orthorhombic Ba3Al2Sn2 (space group Immm); AM05; average DOS within approximately ±0.2 eV of the Fermi level 0.383 states/eV per atom